Calculated properties

r2SCAN predicts that MgZn7Se8 (F-43m) has an atomic volume of 23.2 Å³ per atom.
r2SCAN+rVV10 predicts that PtSiBi (R-3m) has an atomic volume of 21.4 Å³ per atom.
r2SCAN+rVV10 predicts that a random mixed crystal of Cu2ZnSi0.25Ge0.75Te4 (I-42m) has an atomic volume of 26.6 Å³ per atom.
r2SCAN+U+rVV10 predicts that MnW2Cl10 (C2/c) has an atomic volume of 24.8 Å³ per atom.
r2SCAN predicts that Ca4PNSe (Cmcm) has an atomic volume of 22.8 Å³ per atom.
r2SCAN predicts that CaBi6V4O20 (P-1) has an atomic volume of 14.7 Å³ per atom.
r2SCAN gives stannite Cu2MnSnSe4 (I-42m) an atomic volume of 23.7 Å³ per atom.
r2SCAN+U predicts that YCrTeO6 (P-31c) has an atomic volume of 12.3 Å³ per atom.
r2SCAN gives AgCu2AsS4 (I-42m) an atomic volume of 19.4 Å³ per atom.
r2SCAN gives a random mixed crystal of VNbB3 (Cmcm) an atomic volume of 9.2 Å³ per atom.
r2SCAN gives a random mixed crystal of Mn0.267V0.733B (Cmcm) an atomic volume of 8.8 Å³ per atom.
r2SCAN gives a random mixed crystal of Lu0.75Y1.25O3 (Ia-3) an atomic volume of 14.5 Å³ per atom.